We ran HSE06 hybrid DFT on CsCaSb (P4/nmm) and found that its calculated least direct gap is 2.52 eV and its calculated band gap with spin-orbit coupling is 2.25 eV.
When N2 Si2 Zn1 (No. 61) is calculated with HSE06 hybrid DFT, the calculated least direct gap is 1.28 eV.